Calculated properties

When the etch step (*Si)(*SiH)2Si• + HBr(g) → (*Si)(*SiH)2SiBr + H(g) (the dangling bond taking Br from HBr) on hydrogen-terminated silicon (110) with one Si-H bond per top-layer atom (computational cell spanning 1.25 nm² in the surface plane) is calculated with r2SCAN+rVV10, the ZPE(adsorbed reactant state) − ZPE(separated reactants) is -0.02 eV and the zero-point correction ΔE<sub>ZPE</sub> to the energy of reaction from isolated reactants to isolated products is -0.13 eV.
We ran rev-vdW-DF2 on the reaction CH2CO* → CH2* + CO* on Rh(100) (remark: this method missed its lab check) and found that its barrier height from the adsorbed reactant to the transition state is 0.69 eV and its E<sub>TS</sub> − E(gas-phase reactant) is -1.58 eV.
We ran r2SCAN on an In atom (bonded to 5 O; 3.90 Å from the defect) at an O vacancy holding one H (charge -1; as H on metal; the missing O was bonded to 2 In and 1 Ga; nearest metals Ga at 1.9 Å, In at 2.3 Å, In at 2.3 Å, In at 3.3 Å and In at 3.5 Å) in amorphous oxide with a metal composition of In:Ga:Zn = 3:2:1 (remark: such values missed their lab check, which had only other elements; a learned potential made the glass; it may ionize in a larger cell; metals trap two of the electrons, and in HSE06 such forms are almost never as stable as charge +1) and found that its nuclear quadrupole interaction constant C_Q(¹¹⁵In) is 217 MHz and its quadrupolar asymmetry parameter η<sub>Q</sub> is 0.74.
When Br bound to the Ru vacancy in ruthenium monoaluminide (Pm-3m, cubic) (Br with 8 Al and 6 Ru neighbors) is calculated with r2SCAN (remark: not checked against measurements; the small cell strains the interstitial, raising its energy), the ZPE-uncorrected E<sub>bind</sub>(Br_i–vacancy) with attraction taken as positive is 5.20 eV and the ZPE-corrected binding energy of interstitial bromine to the vacancy (positive for attraction) is 5.23 eV.
We ran harmonic transition-state theory on r2SCAN+rVV10//rev-vdW-DF2 on the reaction SiI3OH* → SiI3* + OH* on Si-terminated Mo5Si3(110) (remark: the same calculation in rev-vdW-DF2 missed its lab check on barriers; the path may rise further; only an estimate, as no saddle converged) and found that its log₁₀(k_−1/s⁻¹), reverse step, per site with θ = 1 for each reacting adsorbate, T = 300 °C is 2.5 and its reactive sticking coefficient at 300 °C (log10) is -0.1.
When a Hf atom (bonded to 6 O at 2.04 to 2.47 Å and 1 H at 2.05 Å; bonded to the added H; 2.9 Å into the monoclinic HfO2(001) from the electrode's outer plane) at interstitial H (1.8 Å into the monoclinic HfO2(001) from the electrode's outer plane) in a stack of monoclinic HfO2(001) between Ti3AlC(001) electrodes is calculated with r2SCAN ΔSCF (remark: atoms' shifts narrowly missed their lab check; one small model of the interface; the stack's own moments are left out; without the defect, a final state screened by an electron from the metal, up to 1 eV under the poorly screened one; a final state screened by an electron from the metal, up to 1 eV under the poorly screened one; the frozen core made Hf's shifts 21% too large in test molecules), the XPS binding-energy shift of Hf 4f from the same atom's defect-free value is -0.01 eV.
When a Si<sub>Hf</sub>-B<sub>Si</sub> pair in zircon-type hafnium(IV) silicate (charge 0, spin 1/2, about C1 symmetry, nucleus: O with 1 Si at 1.68 Å and 1 Hf at 2.49 Å, with the most spin) is calculated with DD-PBE0 on HSE06 geometries (remark: a lower, rearranged state exists), the a<sub>iso</sub>(¹⁷O) is -60.1 MHz, the A<sub>dip</sub>(¹⁷O) (A∥ = A<sub>iso</sub> + 2A_dip) is -116 MHz and the integrated spin magnetization in the atom's Voronoi volume is 0.729 electrons.
We ran r2SCAN+rVV10 on the band of the symmetric C-H stretch of CH3 bonded to C (one mode per cell) at the reacting site after the step Ru(EtCp)2 → C14H17Ru* + H* (Ru(EtCp)2 dissociates at a C-H bond of an ethyl's CH3) on Ir(111) with fcc-site O at one-quarter-monolayer coverage in a (2×2) arrangement (cell covering 1.0 square nanometres) (remark: such values missed their lab check in r2SCAN+rVV10; the product may have lower forms) and found that its vibrational frequency in the harmonic approximation is 3013 cm-1, its anharmonic wavenumber estimated from a Morse potential is 2883 cm-1 and its ν̃_harm with H replaced by ²H is 2165 cm-1.
We ran r2SCAN on N on C's site next to O on C's site in 4H-SiC (P63mc) (4H polytype, charge -1, C1 symmetry, atom: the defect's O, with 2 Si as neighbours) and found that its on-site IFC along the stiffest principal axis (rest of the lattice fixed) is 46.3 eV/Å², its middle eigenvalue of the on-site force-constant matrix with all other atoms held fixed is 12.7 eV/Å² and its self-force constant along the softest principal axis with the rest of the lattice frozen is 5.22 eV/Å².
When Hg on Mg's site in MgO (Fm-3m) (charge +2, spin 1, about Oh symmetry, nucleus: Mg with 6 O at 2.03 to 2.13 Å, 4.29 Å from the atom with the most spin, mean of 6 alike) is calculated with PBEsol on HSE06 geometries (remark: the isotropic part lacks core polarization), the isotropic HFCC of magnesium-25 is -0.23 MHz and the axial component b of the ²⁵Mg hyperfine tensor (A<sub>∥</sub> = A<sub>iso</sub> + 2b) is -0.23 MHz.
When a v<sub>O</sub>-Y<sub>Hf</sub> pair in monoclinic hafnium(IV) oxide (O site surrounded by 3 Hf atoms averaging 2.08 Å away, m<sub>tot</sub>(q = -1) = 0 μB, m<sub>tot</sub>(q = -2) = 1 μB) is calculated with HSE06 (remark: the pair isn't bound at some charges), the mass-weighted structural difference ΔQ = (Σ m<sub>i</sub> ΔR_i²)^½ between charge states -1 and -2 is 2.04 amu^½ Å and the largest single-atom relaxation between charge states -1 and -2 is 0.12 Å.
We ran PBEsol on interstitial Ru in zinc-blende ZnS (F-43m) (in the lowest form on its migration path) (remark: not checked against measurements) and found that its isotropic elastic dipole in charge state 0 (positive for lattice expansion) is 5.3 eV.
When Cd-substituted BAs (F-43m, B-site dopant fraction 6.25%, dopant concentration 2.3×10²¹ cm⁻³) (neutral dopants on a regular lattice, r2SCAN cell of the dopant-free crystal, SOC off) is calculated with r2SCAN (remark: not checked against measurements), the penetration of the Fermi level into the valence band of the impurity-free host with as many holes in a uniform negative background is 0.593 eV.
We ran r2SCAN on a Zn atom (bonded to 4 O; 3.00 Å from the defect) at interstitial H (charge -1; as a hydroxyl; nearest metals Ga at 2.3 Å, Zn at 2.5 Å, Zn at 3.0 Å, In at 3.2 Å and Zn at 3.4 Å) in amorphous oxide with a metal composition of In:Ga:Zn = 1:3:2 (remark: such values missed their lab check; a learned potential made the glass; metals trap two of the electrons, and in HSE06 such forms are almost never as stable as charge +1) and found that its ⁶⁷Zn C_Q is 21.1 MHz and its quadrupolar asymmetry parameter η<sub>Q</sub> is 0.64.
When Mn on Mg's site in MgZnSe2 (P-4m2) (an ordered alloy, with the pure elements as reservoirs) is calculated with r2SCAN+rVV10 with HSE06 band edges (remark: not checked against measurements), the defect formation enthalpy with the Fermi energy at midgap is 0.98 eV and the equilibrium charge state for a mid-gap Fermi level is 0.00 e.
When a top Sn atom (originally bonded to 5 O and 1 F) carrying 2 NH3 on fluorinated rutile SnO2(110), with 9.3 F per nm² (1.29 nm² cell) is calculated with r2SCAN+rVV10 (remark: a state may be metastable; sensitive to the slab's thickness), the Sn Bader charge is 2.55 e, the net Bader charge of all ligands is 0.30 e, the outward displacement Δz of the tin atom is 0.26 Å, the shortest bond distance from the Sn atom to the surface is 2.09 Å and the number of bonds still linking the Sn atom to the surface is 5.